Simulation summary

Q: What does rev-vdW-DF2 give for the decomposition of adsorbed BOC(CH3)(CHC(CH3)(O)) to adsorbed acetylacetonate and adsorbed atomic boron on the (211) surface of rhodium (acac: acetylacetonate) (remark: this method missed its lab check)?
A: The activation barrier relative to the adsorbed reactant is 1.21 eV.

Task: estimate the rev-vdW-DF2 result for AlH2I adsorbed on Al-terminated RuAl(100) (remark: this method missed its lab check on binding energies).
Answer: harmonic Gibbs free energy of adsorption at 10 Pa and 200 °C -1.21 eV, harmonic Gibbs free energy of adsorption at 10 Pa and 300 °C -0.93 eV and harmonic Gibbs free energy of adsorption at 10 Pa and 400 °C -0.66 eV

Q: What does PBEsol ΔSCF on r²SCAN+rVV10 geometries give for a Zr atom (in C7H13N2Zr; bonded to 2 N and 5 C, and to N of the surface) of the adsorbed product of the step N-Zr(C5H5)(NMe2)2* + NH3 → N-Zr(C5H5)(NH2)(NMe2)* + HNMe2 (earlier: ZrCp(NMe2)3 binds at N-H and loses NMe2 as HNMe2) on (0001) surface of β-Si3N4 with NH2 and NH coverages of 6.0 and 6.0 nm⁻² (surface coverage 0.67 nm⁻²) (remark: not checked against measurements; the product may have lower forms; less sure for a transition metal in a compound)?
A: The core-level Zr 3d5/2 binding-energy shift (relative to Zr bonded to 3 N and 5 C in gaseous ZrCp(NMe2)3) is -0.88 eV.

Q: What does LAK on r²SCAN geometries give for a Ga atom (neighbours O at 1.84, 1.89, 1.91 and 1.94 Å; nearest metal Ga at 2.72 Å; 1.71 Å from the defect) at an O vacancy (charge +1; the missing O was bonded to 3 Ga; nearest metals Ga at 1.7 Å, Ga at 1.7 Å, Ga at 2.5 Å, Ga at 3.1 Å and Ga at 3.1 Å) in amorphous Ga2O3 (remark: not checked against measurements; a learned potential made the glass; the isotropic part lacks core polarization; this form is never the stable one in HSE06)?
A: The isotropic component of the ⁶⁹Ga hyperfine coupling tensor is 800 MHz, the smallest-magnitude principal value of the ⁶⁹Ga hyperfine tensor is 757 MHz, the ⁶⁹Ga hyperfine tensor eigenvalue of second-largest magnitude is 762 MHz and the gallium-69 principal hyperfine parameter A of largest magnitude is 882 MHz.

Task: estimate the r²SCAN result for As on Ge's site next to interstitial O in diamond-cubic Ge (Fd-3m) (at the measured lattice, charge +1, atom: Ge with 1 O at 1.78 Å, 2 Ge at 2.43 to 2.44 Å and 1 As at 2.46 Å, 1.8 Å from the defect).
Answer: ground-state Bader charge of Ge 0.70 e and Δq_Bader(Ge) relative to the pristine bulk 0.70 e

Q: What does a collision-limit estimate on ωB97M-V//PBE0-D3(BJ) give for the gas-phase reaction AsH2(NEt2) → AsH2 + NEt2 (remark: not checked against measurements)?
A: The log10 of the upper limit to the high-pressure-limit rate constant (s⁻¹) at 200 °C is -4.8, the log10 of the upper limit to the high-pressure-limit rate constant (s⁻¹) at 300 °C is -0.7 and the log10 of the upper limit to the high-pressure-limit rate constant (s⁻¹) at 400 °C is 2.1.

Q: What does optB88-vdW//rev-vdW-DF2 give for the reaction SiI3N(CH3)2* → SiI2N(CH3)2* + I* on Si-terminated TaSi2(10-12) (remark: the same calculation in rev-vdW-DF2 missed its lab check)?
A: The activation barrier relative to the adsorbed reactant is 0.14 eV and the transition-state energy relative to the gas-phase reactant is -0.86 eV.

Q: What does scalar-relativistic LDA give for the isolated neutral Ti–Nb diatomic system (lowest-energy electronic solution found, head-on encounter, energy as ECM) (remark: not checked against measurements)?
A: The r_min(E = 1 eV) is 1.511 angstrom, the r_min(E = 3 eV) is 1.471 angstrom, the r_min(E = 10 eV) is 1.373 angstrom, the r_min(E = 30 eV) is 1.224 angstrom, the r_min(E = 100 eV) is 1.007 angstrom and the r_min(E = 300 eV) is 0.798 angstrom.

Q: What does RPBE-D3//r²SCAN+rVV10 give for SiMe2Cl2 adsorbed on amorphous SiO2 with 4.1 OH per nm² (coverage 0.69 per nm², intact) (remark: the same calculation in r2SCAN+rVV10 missed its lab check; one small patch, and a learned potential made the glass; the surface is metastable, as it has a lower form)?
A: The adsorption energy, defined as E(adsorbate/surface) − E(surface) − E(free adsorbate) is -0.80 eV.

Task: estimate the harmonic transition-state theory on RPBE//rev-vdW-DF2 result for the reaction Co(Cp)* + H* → Co* + CpH* on Co/Si-terminated CoSi(100) (remark: the saddle is only one stage's, and another may be higher; DFT didn't follow the whole path).
Answer: log10 k_fwd (s⁻¹ per site, unit coverages) at 200 °C -21.7, log10 k_fwd (s⁻¹ per site, unit coverages) at 300 °C -15.8, log10 k_fwd (s⁻¹ per site, unit coverages) at 400 °C -11.7 and log10 of the reverse reaction rate per site in s⁻¹ at unit coverages and 300 °C -0.9

Task: estimate the r²SCAN ΔSCF on r²SCAN+rVV10 geometries result for an N atom (in C4H12NSi; bonded to H, C and Si, and to Hf of the surface) of reacted SiH2(NHtBu)2 (split into C4H12NSi (on Hf and O) and C4H10N (on Hf)) on clean m-HfO2(-111) (surface coverage 0.76 nm⁻²) (remark: not checked against measurements; other products may be lower).
Answer: core-level N 1s binding-energy shift (relative to N bonded to H, C and Si in gaseous SiH2(NHtBu)2) 1.01 eV, initial-state part of the N 1s shift (relative to N bonded to H, C and Si in gaseous SiH2(NHtBu)2) 2.24 eV and final-state (screening) part of the N 1s shift (relative to N bonded to H, C and Si in gaseous SiH2(NHtBu)2) -1.23 eV

Q: What does RPBE//rev-vdW-DF2 give for the reaction OC(O)CC(O)CFO* → OC(O)CC(O)CO* + F* on Cu(111) (remark: not checked against measurements)?
A: The reaction energy with each species adsorbed separately is 0.75 eV.

Task: estimate the optB88-vdW//r²SCAN+rVV10 result for the reaction AlMe2(OiPr) → AlMe(OiPr)* + Me* (AlMe2(OiPr) = isopropoxodimethylaluminium) at a full inhibitor layer of acetylacetone (enol) (bound by Hacac → C5H7O2* + ½ H2; 2.5 per nm²), less one molecule per cell, on Ru (0001), bare (supercell area of 1.57 nm²) (remark: not checked against measurements; other bonds change too).
Answer: reaction energy before product desorption, relative to the separated reactants -2.65 eV

Q: What does B2GP-PLYP-D3(BJ)//ωB97X-D3(BJ) give for dissociative electron attachment to gas-phase ReOF2 yielding ReOF⁻ + F (remark: not checked against measurements)?
A: The 0 K thermochemical threshold energy is 3.21 eV.

Task: estimate the r²SCAN + transition-state theory result for H at an interstitial site in amorphous In-Ga-Zn oxide (In:Ga:Zn = 3:1:1 at. ratio) (S1 (168-atom structural model)) (remark: a learned potential made the glass; not checked against measurements).
Answer: proton diffusivity relative to that of the deuteron at 100 °C 2.0, proton diffusivity relative to that of the deuteron at 200 °C 1.9, proton diffusivity relative to that of the deuteron at 300 °C 1.7 and proton diffusivity relative to that of the deuteron at 400 °C 1.6

Q: What does r²SCAN ΔSCF give for a Ga atom (with a share of the trapped electrons; neighbours O at 1.86, 1.87 and 1.92 Å; nearest metal Ga at 2.44 Å; 1.45 Å from the defect) at an O vacancy (charge 0; the missing O was bonded to 2 Ga and 1 Zn; nearest metals Ga at 1.5 Å, Ga at 1.6 Å, Zn at 1.9 Å, Zn at 3.1 Å and Ga at 3.7 Å) in amorphous InGaZnO4 of low density (5.24 g/cm³) (remark: not checked against measurements; a learned potential made the glass)?
A: The Ga 2p core-level shift (CLS) from the mean Ga binding energy in the pristine film is -0.14 eV.